Formula & Symmetry & Case & Method & Remark & Result \\
\hline
orthorhombic Co$_{3}$Fe$_{4}$Mn & No. 35 & under biaxial strain of -0.75% in the (001) plane & MEAM (force field) & - & volume per atom 11.4 Å³ per atom \\
trigonal C$_{6}$GeSi$_{5}$ & No. 156 & - & DFT (PBEsol) & - & E$_{form}$ -0.16 eV/atom \\
rhombohedral GaInMnO$_{4}$ & No. 160 & - & SevenNet-l3i5 (machine-learned potential) & not the ground state & incompressibility 135 GPa \\
tetragonal ordered Ba$_{0.5}$Ca$_{0.5}$NbO$_{3}$ & No. 123 & constrained to the BaSrNb$_{2}$O$_{6}$ lattice & DFT (PBE) & - & mean density of states in a window of roughly ±0.2 eV centred on E$_{F}$ 0.262 states/eV per atom \\
orthorhombic ordered Sn$_{0.2}$Si$_{0.8}$C & No. 44 & - & GFN1-xTB (tight binding) & - & computed band-gap energy 1.81 eV \\
tetragonal ordered Ge$_{0.6}$Sn$_{0.4}$Se$_{0.4}$Te$_{0.6}$ & No. 107 & P = 2 GPa & DFT (PBE) & - & a 4.234 Å; c 30.40 Å; ρ 6.072 g/cm3; average nearest-neighbor distance ⟨d$_{NN}$⟩ 2.807 Å \\
monoclinic CrKNaO$_{3}$ & No. 15 & - & PBE+U & - & computed band gap on the k-point mesh, which may exceed the true gap (0 if below 0.1 eV) 1.84 eV \\
trigonal ordered In$_{0.5}$Ga$_{0.5}$P & No. 156 & uniaxial strain ε = +0.8% along [0001] & PET-OMat-S+D3(BJ) (machine-learned potential) & - & volume per atom 23.0 Å³ per atom \\
rhombohedral ordered Al$_{0.5}$In$_{1.5}$O$_{3}$ & No. 146 & under biaxial strain of +0.8% in the (0001) plane & HSE03 & - & computed minimum direct energy gap 2.912 eV \\
rhombohedral CdMg$_{6}$Se$_{2}$Te$_{5}$ & No. 160 & - & DFT-LDA & - & volume per atom 31.0 Å³ per atom \\
monoclinic Gd$_{3}$LaO$_{6}$ & No. 6 & - & DFT (PBE) & - & magnetic moment per atom 2.10 μB/atom \\
monoclinic ordered Ge$_{0.25}$Si$_{0.75}$ & No. 10 & uniaxial strain ε = -0.5% along [100] & PET-OMAD-S (machine-learned potential) & - & lowest optical-branch frequency at the BZ center (negative for an imaginary mode) 66.97 cm^-1 \\
tetragonal Pd$_{3}$PtSi$_{4}$ & No. 99 & - & WC & - & mean density of states in a window of roughly ±0.2 eV centred on E$_{F}$ 0.239 states/eV per atom \\
half-Heusler BiDyPt & - & - & revPBE & not the ground state & magnetic moment per atom 1.62 μB/atom \\
orthorhombic ordered ZrTa$_{0.5}$Nb$_{0.5}$N$_{2}$ & No. 25 & under biaxial strain of +1% in the (001) plane & r2SCAN meta-GGA & - & mean density of states in a window of roughly ±0.2 eV centred on E$_{F}$ 0.313 states/eV per atom; E(ε) − E(0) 4.246 meV per atom; average of the two in-plane principal stresses (tension taken as positive) 6.129 GPa \\
rhombohedral AlInO$_{3}$ & No. 167 & - & DFT (PBE) & without LO-TO splitting & highest phonon wavenumber at q = 0 (without LO–TO splitting) 680 cm^-1 \\
tetragonal GaInSe$_{3}$ & No. 140 & - & DFT (PBEsol) & - & computed band-gap energy 0.00 eV \\
Pt$_{2}$S$_{2}$Se$_{4}$Ti & - & two-dimensional crystal, uniaxial strain ε$_{xx}$ = -2%, x ∥ shortest lattice vector & DFT (PBE) & doubtful & E$_{vac}$ − E$_{CBM}$ 4.88 eV \\
CaPbZr2O6 & Pmm2 & - & TPSS & doubtful: it includes the strain energy of another functional's geometry & E$_{form}$ -2.90 eV/atom \\
ZnTiBi2 & P3m1 & +1.2% biaxial strain in the (0001) plane & DFT (PBE) & - & out-of-plane strain normal to (0001) -2.005 % \\
tetragonal Ge$_{2}$Si & No. 119 & - & HSE06@PBE & - & computed band-gap energy 1.02 eV \\
orthorhombic B$_{3}$InN$_{4}$ & No. 44 & - & r2SCAN+rVV10 & - & m$_{e}$* 1.02 m_0 \\
antiperovskite CCo$_{3}$Sn & No. 221 & treated as non-magnetic & SCAN & - & mean density of states in a window of roughly ±0.2 eV centred on E$_{F}$ 1.131 states/eV per atom; energy relative to the ferromagnetically initialized state 130.3 meV per Co atom \\
hexagonal Mo$_{3}$N$_{4}$Ti & No. 187 & - & PET-MAD-S 1.6 (machine-learned potential) & - & polycrystalline shear modulus in the Voigt-Reuss-Hill approximation 173.0 GPa; polycrystalline Young's modulus (Hill) 424.4 GPa; C11 453.9 GPa; C12 159.9 GPa; C13 139.9 GPa; C33 545.0 GPa \\